First-principles data

With optB86b-vdW, we obtain for Sn_{Ge} (6-fold site) in LaOsGe3 (No. 107) (doped with 16.7% tin) a density of states within about 0.4 eV of the Fermi level of 0.394 states/eV per atom.

With r²SCAN+rVV10, we obtain for Ni2AlP (No. 14) a density of states within about 0.4 eV of the Fermi level of 0.303 states/eV per atom.

Calculations on Zn_{Mg} (site 2 of 5) in Mg15Mn (No. 187) (substitution level 1/30) with HSE06 yield a density of states within about 0.4 eV of the Fermi level of 0.344 states/eV per atom, a spin polarisation near the Fermi level of -6.09 %, a net spin moment of the cell of 8.85 μB and a largest spin moment on one atom of 4.655 μB.

Calculations on La4Ni3CO7 (Cmme) (close pair) with r2SCAN yield a density of states within about 0.4 eV of the Fermi level of 0.155 states/eV per atom, a spin polarisation near the Fermi level of -23.79 %, a net spin moment of the cell of 7.635 μB, a largest spin moment on one atom of 0.917 μB and an interaction energy of the pair (negative for attraction) of -0.096 eV.

Calculations on Pt_{Pd} (11-fold site) in ZrPd6Si4 (No. 187) (substitution level 1/36) with HSE06 yield a density of states within about 0.4 eV of the Fermi level of 0.305 states/eV per atom.

Calculations on Si_{Ti}^× in TiNi5Si (No. 123) (calculated in a cell of 28 atoms) with HSEsol yield a density of states within about 0.4 eV of the Fermi level of 0.170 states/eV per atom.

With r2SCAN, we obtain for Ba6Cu3Al2Ga19 (No. 1) (near configuration) (remark: doubtful) a density of states within about 0.4 eV of the Fermi level of 0.332 states/eV per atom.

Calculations on Bi_{Pt} in Pt3In2 (No. 194) (substitution level 1/24) with PBEsol yield a density of states within about 0.4 eV of the Fermi level of 0.288 states/eV per atom.

Calculations on Sb_{Sn} (site 3 of 5) in Sn5Ge9 (No. 44) (substitution level 1/10) with rev-vdW-DF2 yield a density of states within about 0.4 eV of the Fermi level of 0.180 states/eV per atom.

With HSE06, we obtain for Ti5Mo5Ge3Si3 (No. 8) a density of states within about 0.4 eV of the Fermi level of 0.409 states/eV per atom.

With r²SCAN+SOC, we obtain for Sb_{P} (8-fold site) in La2ScRh4P3 (No. 115) (substitution level 1/12) a density of states within about 0.4 eV of the Fermi level of 0.572 states/eV per atom.

With HSE06, we obtain for Ti4Nb4Rh (No. 139) a density of states within about 0.4 eV of the Fermi level of 1.059 states/eV per atom.

Calculations on Ba_{i}^× in Ba2NiO4 (No. 139) (calculated in a cell of 35 atoms) with r2SCAN yield a density of states within about 0.4 eV of the Fermi level of 0.449 states/eV per atom.

Calculations on Zr substituting for Ti in TiPtPd (Pnma) (1 in 8) with OFR2 yield a density of states within about 0.4 eV of the Fermi level of 0.604 states/eV per atom.

Calculations on S_{Ag}^× in AgCuPS4 (No. 82) (calculated in a cell of 35 atoms) with OFR2 yield a density of states within about 0.4 eV of the Fermi level of 0.526 states/eV per atom.

Calculations on U2Ir2Tl (No. 127) with HSE06 yield a density of states within about 0.4 eV of the Fermi level of 0.609 states/eV per atom, a spin polarisation near the Fermi level of 23.12 % and a largest spin moment on one atom of 1.902 μB.

With LDA, we obtain for Bi substituting for Te in ZrTe2 (C2/m) (1 in 24) a density of states within about 0.4 eV of the Fermi level of 0.368 states/eV per atom.

With MVS, we obtain for a neutral Ti vacancy (8-fold site) in Ti3MnRh2 (P4/mmm) (24-atom cell) a density of states within about 0.4 eV of the Fermi level of 0.513 states/eV per atom.

Calculations on Au_{Sc}^× in ScPtAu (No. 107) (calculated in a cell of 27 atoms) with SG4 yield a density of states within about 0.4 eV of the Fermi level of 0.455 states/eV per atom.

With HSE12s, we obtain for Pd_{Rh} in NbRh (No. 123) (doped with 6.25% palladium) a density of states within about 0.4 eV of the Fermi level of 0.679 states/eV per atom.

Calculations on AuNi5Te8 (I-4m2) with TASK yield a density of states within about 0.4 eV of the Fermi level of 0.572 states/eV per atom.

With r2SCAN, we obtain for V_{Ir}^× (4-fold site) in Y2Ir3CoGa4 (No. 115) (calculated in a cell of 30 atoms) a density of states within about 0.4 eV of the Fermi level of 0.542 states/eV per atom.

Calculations on ZrNi2Si2 (No. 139) with AM05 yield a density of states within about 0.4 eV of the Fermi level of 0.611 states/eV per atom.

Calculations on V_{Sb}^× (8-fold site) in CuZr2Sb3 (No. 115) (calculated in a cell of 24 atoms) with r2SCAN yield a density of states within about 0.4 eV of the Fermi level of 0.562 states/eV per atom.